Calculated properties

| Crystal | Case | Method | Remark | Indium-115 quadrupolar coupling C_Q [MHz] |
|---|---|---|---|---|
| amorphous In-Zn oxide (In:Zn = 2:1) | In atom (bonded to 6 O; 3.78 Å from the defect) at interstitial H (charge -1; as a hydroxyl; nearest metals Zn at 2.4 Å, Zn at 2.5 Å, In at 2.7 Å, In at 2.8 Å and In at 3.0 Å) | LAK on r²SCAN geometries | such values missed their lab check, which had only other elements; a learned potential made the glass; metals trap two of the electrons, and in HSE06 such forms are almost never as stable as charge +1; includes a lasting rearrangement of the glass | -254 |